DFT results

An O atom (bonded to 3 Zn at 1.97 to 2.08 Å and 1 Hf at 2.12 Å; 2.9 Å from the defect's centre; 0.7 Å into the amorphous InGaZn4O7 from the interface) at an O vacancy (charge +2; 2.7 Å into the amorphous InGaZn4O7 from the interface) in a stack of amorphous HfO2/amorphous InGaZn4O7 heterostructure was studied in r2SCAN ΔSCF on HSE06 geometries (remark: atoms' shifts narrowly missed their lab check; one small model of the interface; includes a wider rearrangement of the stack), where its core-level O 1s binding-energy shift (relative to the same atom without the defect) equals 0.58 eV.